A Zn atom (bonded to 4 O; 3.36 Å from the defect) at an O vacancy (charge +2; the missing O was bonded to 1 In and 2 Ga; nearest metals In at 2.1 Å, Ga at 2.6 Å, Ga at 2.6 Å, In at 3.3 Å and Zn at 3.4 Å) in low-density a-InGaZnO4 model with ρ = 5.53 g·cm⁻³ was studied in HSE06 on r²SCAN geometries (remark: such values missed their lab check; a learned potential made the glass), where its electric quadrupole interaction constant C_Q(⁶⁷Zn) equals 21.4 MHz.